Computed values

r²SCAN run on Pb2HgS3 (C2/m), (100) surface, 18.0 Å film finished: ionization energy = 4.66 eV
PBEsol run on Al2 As6 Ga3 In1(100) surface (No. 5), 6.1 Å thick layer finished: ionization energy = 5.24 eV
PBEsol run on Ni1 O8 Pt3, Ni_Pt^{0} in a sheet, supercell size: 36 atoms finished: ionization energy = 7.12 eV
LDA run on ordered Ba0.5Ca0.5S(11-20) surface (No. 194), 6.2 Å thick layer finished: ionization energy = 3.60 eV
r²SCAN run on Ge1 Mg2 O8 Si2(001) surface (No. 12), 7.6 Å thick layer finished: ionization energy = 7.11 eV
PBEsol run on Sn2Se3 (tin sesquiselenide) (No. 62), (010) face, 8.0 Å thick layer (remark: doubtful: the cells may differ in a second way, such as a distortion that only some of them made, so their differences needn't come from the stated change) finished: ionization energy = 5.43 eV
HSE06 run on Cs1 Rb1 Sb1 Tl1(100) surface (No. 44), 9.2 Å thick layer finished: ionization energy = 2.37 eV
HSE06 run on Co1 La2 O6 Rh1(11-20) surface (No. 148), 11.2 Å thick layer finished: ionization energy = 5.91 eV
HSE06 run on SiS2, Ga substituting for Si in a sheet, 6.25% Ga (remark: doubtful: the run may have ended in a false, metastable or unconverged electronic or spin state) finished: ionization energy = 6.89 eV
WC run on In2Ti2O7 (C2/m), (110) surface, 10.4 Å film finished: ionization energy = 6.96 eV
LDA run on pyrite-type FeTe2 (Pa-3), (001) surface, 6.2 Å film finished: ionization energy = 4.82 eV
r²SCAN run on Al5As3Sb2 (Cm), (010) surface, 8.3 Å film finished: ionization energy = 5.37 eV
rVV10 run on ordered Sb2S1.5Te1.5 (No. 10), 2D form, thickness of 3 layers finished: ionization energy = 5.16 eV
r2SCAN+rVV10 run on CaMoO4 (calcium molybdenum oxide) (No. 141), (110) face, 7.8 Å thick layer finished: ionization energy = 7.94 eV
PBEsol run on O8 Pd3 Zn2(100) surface (No. 12), 9.4 Å thick layer finished: ionization energy = 6.80 eV
LDA run on Hf3 S3 Se2 Te1, S_Se^{0} in a sheet, supercell size: 36 atoms finished: ionization energy = 5.73 eV
PBEsol run on Sr3Al2O6 (I4/mmm), (101) surface, 3.7 Å film finished: ionization energy = 4.93 eV
LDA run on Na4GaI5 (C2/m), (100) surface, 19.7 Å film finished: ionization energy = 5.34 eV
LDA run on CoCl3 (cobalt trichloride), 2D form finished: ionization energy = 6.65 eV
HSE06 run on Ag2 Ge1 Hg1 S1 Se3(010) surface (No. 8), 4.1 Å thick layer finished: ionization energy = 6.41 eV
WC run on RbBS3 (P21/c), (001) surface, 5.6 Å film finished: ionization energy = 4.45 eV
r²SCAN run on Mg1 Pb3 S3 Se1(010) surface (No. 8), 4.1 Å thick layer finished: ionization energy = 5.22 eV
revTPSS run on ZrSSe (Pnma), (010) surface, 7.7 Å film finished: ionization energy = 5.58 eV
HSE06 run on MgCuP (P63mc), (10-10) surface, 6.8 Å film finished: ionization energy = 4.69 eV